bare W(110), inhibitor layer of (dimethylamino)trimethylsilane (bound by SiMe3(NMe2) → SiC5H14N* + ½ H2), 1.48 nm² cell by RPBE//r2SCAN+rVV10 (remark: r2SCAN+rVV10 missed its lab check on layers' densities and losses; its electronic state is in doubt) -> ΔE_rxn per added molecule, 2 → 2.7 nm⁻² 2.50 eV
bare Cu(111) surface, inhibitor layer of 1-hexene (bound by BuCHCH2 → C6H11* + ½ H2), 1.48 nm² of surface per supercell by RPBE//r2SCAN+rVV10 (remark: r2SCAN+rVV10 missed its lab check on layers' densities and losses) -> ΔE_rxn per added molecule, 0 → 0.7 nm⁻² 1.41 eV, ΔE_rxn per added molecule, 0.7 → 1.3 nm⁻² 1.47 eV, ΔE_rxn per added molecule, 1.3 → 2 nm⁻² 1.60 eV
amorphous HfO2 with 6.7 OH per nm², inhibitor layer of trimethylamine (bound by NMe3 → NMe3*), 1.19 nm² cell by HSE06-D3(BJ)//r2SCAN+rVV10 (remark: r2SCAN+rVV10 missed its lab check on layers' densities and losses; one patch of a glass that a learned potential made; this layer may not form) -> ΔE_rxn per added molecule, 0 → 0.8 nm⁻² -1.22 eV
a-SiO₂ (4.1 OH/nm²), inhibitor layer of pivalic acid (bound by tBuCOOH + OH* → C5H9O2* + H2O), 1.45 nm² of surface per supercell by ωB97M-V//r2SCAN+rVV10 (remark: r2SCAN+rVV10 missed its lab check on layers' densities and losses; one patch of a glass that a learned potential made; the slab has a lower form) -> ΔE_rxn per added molecule, 0 → 0.7 nm⁻² -0.37 eV, ΔE_rxn per added molecule, 0.7 → 1.4 nm⁻² -0.26 eV, ΔE_rxn per added molecule, 1.4 → 2.1 nm⁻² 0.10 eV, ΔE_rxn per added molecule, 2.1 → 2.8 nm⁻² 0.03 eV, ΔE_rxn per added molecule, 2.8 → 3.4 nm⁻² 1.06 eV
α-Al₂O₃(0001) (hydroxylated, 15.3 μ-OH/nm²), ordered monolayer of the aminosilane C10H17NSi (O-H* + R-SiMe2(NMe2) → O-SiMe2R* + HNMe2, R = phenyl) by rev-vdW-DF2 (remark: not checked against measurements; a small difference, which magnifies errors; at one density or more, includes a rearrangement of the surface) -> reaction energy ΔEr per molecule inserted into the monolayer (from 2.56 to 3.41 molecules/nm², negative if downhill) 4.1 eV
β-Si₃N₄(0001) surface bearing 6.0 OH and 6.0 NH per square nanometer, ordered monolayer of the silanetriol C12H28O3Si (O-H* + R-Si(OH)3 → O-Si(OH)2R* + H2O, R = dodecyl) by rev-vdW-DF2 (remark: not checked against measurements; the silanes aren't cross-linked; a small difference, which magnifies errors) -> reaction energy ΔEr per molecule inserted into the monolayer (from 2.00 to 4.00 molecules/nm², negative if downhill) -0.8 eV
bare Ru(0001) surface, inhibitor layer of phenol (bound by phenol → C6H5O* + ½ H2), 1.57 nm² of surface per supercell by rev-vdW-DF2//r2SCAN+rVV10 (remark: r2SCAN+rVV10 missed its lab check on layers' densities and losses) -> ΔE_rxn per added molecule, 0 → 0.6 nm⁻² -2.70 eV, ΔE_rxn per added molecule, 0.6 → 1.3 nm⁻² -2.70 eV, ΔE_rxn per added molecule, 1.3 → 1.9 nm⁻² -2.68 eV, ΔE_rxn per added molecule, 1.9 → 2.5 nm⁻² -1.70 eV, ΔE_rxn per added molecule, 2.5 → 3.2 nm⁻² 0.35 eV
pristine Mo(110), ordered monolayer of the phosphonic acid C10H6F17O3P (R-PO(OH)2 → RPO3H* + ½ H2, R = 1H,1H,2H,2H-perfluorodecyl) by r2SCAN+rVV10 on rev-vdW-DF2 geometries (remark: not checked against measurements; a small difference, which magnifies errors) -> reaction energy ΔEr per molecule inserted into the monolayer (from 2.38 to 2.86 molecules/nm², negative if downhill) -4.2 eV, reaction energy ΔEr per molecule inserted into the monolayer (from 2.86 to 3.58 molecules/nm², negative if downhill) -3.8 eV
unmodified TiN (100) surface, ordered monolayer of the phosphonic acid C18H39O3P (R-PO(OH)2 → RPO3* + H2, R = octadecyl) by rev-vdW-DF2 (remark: not checked against measurements; a small difference, which magnifies errors) -> reaction energy ΔEr per molecule inserted into the monolayer (from 3.20 to 3.74 molecules/nm², negative if downhill) -2.3 eV